- wurtzite SiC, input structure: wurtzite (B4): DFT-PBEsol (remark: doubtful: it includes the strain energy of another functional's geometry) energy per atom referenced to the R3m structure 2.32 meV per atom